Simulation summary

crystal & case & theory & remark & shortest W(ads)–W(surf) bond [Å] & shortest interfacial C-W bond, adsorbate C to substrate W [Å] & shortest interfacial O-W bond, adsorbate O to substrate W [Å] & largest adsorption-induced change in W-C bond length [Å] & largest adsorption-induced change in C-O bond length [Å] \\
\hline
W(CO)$_{6}$ on clean W(110) & coverage 0.88 per nm², intact & r2SCAN+rVV10 & partly dissociated, with a bond stretched by over 18%; at best metastable, as a reacted form is lower in r2SCAN+rVV10 & 2.71 & 2.02 & 2.10 & 0.539 & 0.240 \\